Simulation summary

* the (10-12)[1-210] symmetric tilt grain boundary in hcp Ru, pulled along its normal at 0 K with the lateral lattice held, 32-site bicrystal 2.7 Å across at its narrowest with boundaries 13 Å apart: RPBE (remark: not checked against measurements; too small to tell from the scatter between runs) change in the ideal tensile strength from the perfect crystal's (that being pulled the same way in its smallest cell) -6.0 %
* Σ3 (111)[1-10] symmetric tilt grain boundary in fcc Rh, pulled along its normal at 0 K with the lateral lattice held, 12-site bicrystal 2.7 Å across at its narrowest with boundaries 13 Å apart: DFT-PBEsol (remark: not checked against measurements; too small to tell from the scatter between runs) change in the ideal tensile strength from the perfect crystal's (that being pulled the same way in its smallest cell) -5.2 %